First-principles data

ZnLi2GeS4 in I-42m / PBEsol / VRH shear modulus G: 20.52 GPa / modulus of elasticity (Hill average): 53.95 GPa / elastic constant C11: 70.41 GPa / elastic constant C12: 49.69 GPa / elastic constant C13: 34.03 GPa
HfMoGaC in P-3m1 / PET-OMAD-S (machine-learned potential) / VRH shear modulus G: 97.19 GPa / modulus of elasticity (Hill average): 242.7 GPa / elastic constant C11: 279.1 GPa / elastic constant C12: 97.81 GPa / elastic constant C13: 110.7 GPa / elastic constant C33: 251.4 GPa
ZnHgBeTe3 in Imm2 / MACE-MPA-0 (machine-learned potential) / VRH shear modulus G: 20.33 GPa / modulus of elasticity (Hill average): 53.39 GPa / Hill-averaged Poisson ratio: 0.313 / longitudinal sound velocity v_l (polycrystalline): 3.476 km/s / shear sound speed (polycrystalline): 1.813 km/s / elastic Debye temperature θ_D: 195.6 K
Zn7S2Se2Te3 in R3m / PET-OMat-S (machine-learned potential) / VRH shear modulus G: 24.90 GPa / modulus of elasticity (Hill average): 64.22 GPa / elastic constant C11: 88.90 GPa / elastic constant C12: 32.96 GPa / elastic constant C13: 28.77 GPa / elastic constant C33: 99.36 GPa
Ga3AlS4Te2 in Cm / PET-OMAD-S (machine-learned potential) / VRH shear modulus G: 19.35 GPa / modulus of elasticity (Hill average): 46.93 GPa / highest Gamma-point phonon wavenumber of the calculated cell: 437.6 1/cm / Ga2S2Te–Al2S2Te mixing energy (I41md endmembers as reference): -0.233 meV atom⁻¹ / Hill-averaged Poisson ratio: 0.212 / longitudinal sound velocity v_l (polycrystalline): 3.594 km/s
Cs2SnCl5Br in I4mm / PET-OMat-S+D3(BJ) (machine-learned potential) / VRH shear modulus G: 5.91 GPa / modulus of elasticity (Hill average): 15.11 GPa / elastic constant C11: 20.41 GPa / elastic constant C12: 5.49 GPa / elastic constant C13: 8.68 GPa / elastic constant C33: 15.88 GPa
Cs2As2TeSSe4 in P1 / r2SCAN / VRH shear modulus G: 3.36 GPa / modulus of elasticity (Hill average): 9.13 GPa / Hill-averaged Poisson ratio: 0.360 / longitudinal sound velocity v_l (polycrystalline): 1.942 km/s / shear sound speed (polycrystalline): 0.909 km/s
SnSrLi2Te2Se2 in Fmm2 / MACE-MPA-0 (machine-learned potential) / VRH shear modulus G: 11.81 GPa / modulus of elasticity (Hill average): 30.77 GPa / highest Gamma-point phonon wavenumber of the calculated cell: 327.5 1/cm / Li2SrSnSe4–Li2SrSnTe4 mixing energy (I-42m endmembers as reference): 13.21 meV atom⁻¹ / Hill-averaged Poisson ratio: 0.303 / longitudinal sound velocity v_l (polycrystalline): 3.042 km/s
Zn2NaKAs2 in P-3m1 / PET-OMat-S (machine-learned potential) / VRH shear modulus G: 22.86 GPa / modulus of elasticity (Hill average): 55.30 GPa / elastic constant C11: 106.2 GPa / elastic constant C12: 27.49 GPa / elastic constant C13: 6.56 GPa / elastic constant C33: 36.95 GPa
PdRbCsH4 in Pmmm / PBEsol / VRH shear modulus G: 8.13 GPa / modulus of elasticity (Hill average): 20.48 GPa / Hill-averaged Poisson ratio: 0.260 / longitudinal sound velocity v_l (polycrystalline): 2.644 km/s / shear sound speed (polycrystalline): 1.505 km/s
Ga3MgBa in I-4m2 / MACE-MPA-0 (machine-learned potential) / VRH shear modulus G: 25.60 GPa / modulus of elasticity (Hill average): 63.35 GPa / elastic constant C11: 71.68 GPa / elastic constant C12: 16.98 GPa / elastic constant C13: 30.93 GPa / elastic constant C33: 60.71 GPa
Hf2Zr2CN3 in P4mm / PET-OMat-S (machine-learned potential) / VRH shear modulus G: 152.0 GPa / modulus of elasticity (Hill average): 374.9 GPa / elastic constant C11: 431.8 GPa / elastic constant C12: 173.0 GPa / elastic constant C13: 101.9 GPa / elastic constant C33: 489.7 GPa